crystal; case; theory; remark; result
amorphous Al2O3 on β-Ga2O3(-201); "O vacancy (charge +2; 3.1 Å into the β-Ga2O3 from the interface; nearest its centre are O at 2.1 Å, Ga at 2.2 Å and Ga at 2.2 Å) in a stack"; PBEsol on HSE06 geometries; "atoms' shifts narrowly missed their lab check; one small model of the interface; the glass has partly ordered"; "initial-state shift in the 1s binding energy of one oxygen atom caused by the defect centered 2.1 Å away 0.87 eV; initial-state Ga 2p core-level shift (CLS) in binding energy due to the defect for a single atom at 2.2 Å from its centre (lower in value of 2 inequivalent sites there) 0.86 eV; defect-induced ΔE_B(Ga 2p) (initial state, one atom 2.2 Å from the defect center, higher of 2 distinct values there) 0.97 eV; initial-state shift in the 1s binding energy of one oxygen atom caused by the defect centered 2.8 Å away 0.72 eV; initial-state O 1s binding-energy shift caused by the defect (one atom 2.9 Å from the defect's centre, the 5th highest in value of 5 sorts there) 0.42 eV; initial-state O 1s binding-energy shift caused by the defect (one atom 2.9 Å from the defect's centre, the 4th highest in value of 5 sorts there) 0.50 eV"
(001)Si/Al2O3 structure; "O vacancy (charge 0; 2.8 Å into the amorphous Al2O3 from the interface; nearest its centre are Al at 1.6 Å, Al at 1.7 Å and Al at 2.2 Å) in a stack"; PBEsol on HSE06 geometries; "atoms' shifts narrowly missed their lab check; one small model of the interface"; "defect-induced O 1s BE shift without final-state effects (one atom 3.3 Å from the defect center, 2nd highest signed value of the 3 site types there) 0.11 eV; defect-induced initial-state O 1s binding-energy shift for one atom 3.3 Å from the defect center (highest value among 3 site types at that distance) 0.22 eV; initial-state O 1s core-level shift (CLS) in binding energy due to the defect for a single atom at 3.5 Å from its centre (lower in value of 2 inequivalent sites there) -0.08 eV; defect-induced ΔE_B(O 1s) (initial state, one atom 3.5 Å from the defect center, higher of 2 distinct values there) 0.05 eV; initial-state shift in the 2p binding energy of one aluminum atom caused by the defect centered 3.5 Å away 0.00 eV"
amorphous Al2O3 film on bixbyite-phase In2O3(001); "O vacancy with 2 N in place of 2 O beside it (charge +4; 0.9 Å into the amorphous Al2O3 from the interface; nearest its centre are N at 0.9 Å, N at 1.1 Å and In at 2.3 Å) in a stack"; PBEsol on HSE06 geometries; "atoms' shifts narrowly missed their lab check; one small model of the interface; includes a wider rearrangement of the stack; atoms move off their sites"; "initial-state shift in the 1s binding energy of one oxygen atom caused by the defect centered 3.5 Å away 0.68 eV; initial-state shift in the 2p binding energy of one aluminum atom caused by the defect centered 3.5 Å away 0.48 eV; initial-state shift in the 1s binding energy of one oxygen atom caused by the defect centered 3.7 Å away 1.18 eV; initial-state shift in the 2p binding energy of one aluminum atom caused by the defect centered 3.8 Å away 1.22 eV; initial-state shift in the 1s binding energy of one oxygen atom caused by the defect centered 3.8 Å away 0.60 eV; initial-state shift in the 1s binding energy of one oxygen atom caused by the defect centered 3.9 Å away 1.89 eV"
HfO2/SiO2 dielectric stack on the (001) surface of Si0.75Ge0.25 constrained in plane to the Si lattice constant; "Si dangling bond (backed by one Ge, one O and one Si) with added O (charge -1; 0.3 Å into the amorphous SiO2 from the Si0.75Ge0.25/SiO2 interface at the channel's upper face; nearest its centre are O at 0.8 Å, Si at 0.8 Å and O at 2.0 Å) in a stack"; PBEsol on HSE06 geometries; "atoms' shifts narrowly missed their lab check; one small model of the interface; the alloy is an ordered stand-in"; "initial-state shift in the 1s binding energy of one oxygen atom caused by the defect centered 3.0 Å away -1.59 eV; initial-state shift in the 1s binding energy of one oxygen atom caused by the defect centered 3.2 Å away -0.83 eV; initial-state shift in the 1s binding energy of one oxygen atom caused by the defect centered 3.5 Å away -0.38 eV; initial-state Si 2p core-level shift (CLS) in binding energy due to the defect for a single atom at 3.6 Å from its centre (lower in value of 2 inequivalent sites there) -0.75 eV; defect-induced ΔE_B(Si 2p) (initial state, one atom 3.6 Å from the defect center, higher of 2 distinct values there) -0.39 eV; initial-state shift in the 2p binding energy of one silicon atom caused by the defect centered 3.7 Å away -0.21 eV"
orthorhombic Hf0.5Zr0.5O2(100)/amorphous Al2O3 stack; "interstitial O (charge 0; 4.1 Å into the amorphous Al2O3 from the interface; nearest its centre are O at 0.0 Å, O at 1.4 Å and Al at 1.8 Å) in a stack"; PBEsol on HSE06 geometries; "atoms' shifts narrowly missed their lab check; one small model of the interface; the alloy is an ordered stand-in; a lower structure may be missing"; "initial-state shift in the 1s binding energy of one oxygen atom caused by the defect centered 1.4 Å away 2.38 eV; initial-state shift in the 2p binding energy of one aluminum atom caused by the defect centered 1.8 Å away 0.28 eV; initial-state shift in the 1s binding energy of one oxygen atom caused by the defect centered 2.5 Å away -0.16 eV; initial-state shift in the 2p binding energy of one aluminum atom caused by the defect centered 2.5 Å away 0.13 eV; initial-state shift in the 2p binding energy of one aluminum atom caused by the defect centered 2.6 Å away -0.03 eV; initial-state shift in the 1s binding energy of one oxygen atom caused by the defect centered 2.6 Å away -0.11 eV"
non-crystalline HfO2 layer over a non-crystalline In3GaZn2O8 underlayer; "O vacancy (charge +2; 4.0 Å into the amorphous In3GaZn2O8 from the interface; nearest its centre are O at 0.2 Å, In at 2.1 Å and In at 2.1 Å) in a stack"; PBEsol on HSE06 geometries; "atoms' shifts narrowly missed their lab check; one small model of the interface; atoms move off their sites; the defect has rebonded away from its first site"; "defect-induced O 1s BE shift without final-state effects (mean of 2 atoms 3.4 Å from the defect center) 0.35 eV; initial-state shift in the 1s binding energy of one oxygen atom caused by the defect centered 3.5 Å away 0.98 eV; initial-state shift in the 1s binding energy of one oxygen atom caused by the defect centered 3.7 Å away 1.03 eV; initial-state shift in the 2p binding energy of one zinc atom caused by the defect centered 3.8 Å away 0.38 eV"
a-HfO2/1L-MoS2 heterostructure; "O vacancy (charge 0; 1.1 Å into the amorphous HfO2 from the interface; nearest its centre are S at 0.6 Å, Hf at 2.0 Å and Hf at 2.3 Å) in a stack"; PBEsol on HSE06+D3(BJ) geometries; "atoms' shifts narrowly missed their lab check; one small model of the interface; includes a wider rearrangement of the stack; atoms move off their sites"; "initial-state shift in the 1s binding energy of one oxygen atom caused by the defect centered 2.9 Å away 0.05 eV; initial-state shift in the 1s binding energy of one oxygen atom caused by the defect centered 3.0 Å away -0.11 eV; initial-state shift in the 1s binding energy of one oxygen atom caused by the defect centered 3.2 Å away -0.02 eV; defect-induced O 1s BE shift without final-state effects (mean of 2 atoms 3.5 Å from the defect center) 0.06 eV; initial-state shift in the 1s binding energy of one oxygen atom caused by the defect centered 3.7 Å away 0.10 eV; initial-state shift in the 2p binding energy of one sulfur atom caused by the defect centered 3.7 Å away 0.01 eV"